Simulation summary

rhombohedral GeBiSbTe4 (R3m, No. 160), free-standing 2D crystal, 1-layer by HSE06@PBE (remark: doubtful) => valence band maximum below the vacuum level 4.75 eV
NiAs-type chromium antimonide by PBEsol => net magnetic moment μ 1.40 μ_B/atom